DFT results

crystal & space group & case & functional & remark & relaxation-induced lowering of the step energy E$_{step}$ per repeat unit along the edge [meV] \\
\hline
TiN & Fm-3m & open step along [11-2] on the N-ended (111) surface, unreconstructed, one layer high, from the vicinal (7 11 9) surface with terraces 13.4 Å wide, second lowest-energy edge termination in PBEsol at midway chemical potentials, whose least coordinated atom is N with 2 neighbours, stoichiometric & GGA-PBEsol & may include a rearrangement that the flat terrace's cell can't make & -824 \\